Computed values

WC run on tetragonal ScSr₂VO₆ (P4/mmm, no. 123) finished: N(E) within ~0.2 eV of E_F = 0.109 states/eV per atom
HSE06 run on ST12 Ge (remark: doubtful: the step to a band edge, which was taken from another method's bands, may not hold here) finished: theoretical min. direct gap = 0.762 eV
PET-MAD-S 1.6 (machine-learned potential) run on hexagonal Li₄CuAsF₃ (P6/mmm, no. 191) finished: single-crystal elastic constant C44 = 9.00 GPa
EAM (force field) run on PtAu (P4/mmm), -1% biaxial strain in the (110) plane finished: volume per atom = 16.9 A^3/atom
WC run on Sb₂SeTe₂, freestanding sheet (remark: doubtful) finished: EA = 4.75 eV
PBEsol run on Cd5SSe4 (I-4m2) finished: hole eff. mass (directional harmonic avg.) = 0.157 m_0
MACE-MPA-0 (machine-learned potential) run on Gd2AlGaO6 (Cm) (remark: without LO-TO splitting) finished: highest-frequency Γ mode without LO–TO splitting = 704 cm^-1
optB88-vdW run on Nb4AlTe8 (F-43m) finished: volume per atom = 27.8 A^3/atom